Computed values

DFT-PBE predicts that CaZrNP [R3m] has a density of states within about 0.2 eV of the Fermi energy of 0.160 states/eV per atom and a mean Fermi velocity ⟨vF⟩ of 5.262 10⁵ m/s.